Task: estimate the DFT (PBEsol) result for Pd substituting for Cu in TiCoCu [P4/nmm] (1 in 8).
Answer: electronic DOS in a window of about ±0.4 eV centered on the Fermi energy 0.782 states/eV per atom, spin polarisation in the vicinity of the Fermi level -31.54 %, net magnetic moment of the simulation cell (spin only) 5.62 Bohr magnetons and largest single-site spin moment (m_max) 1.158 Bohr magnetons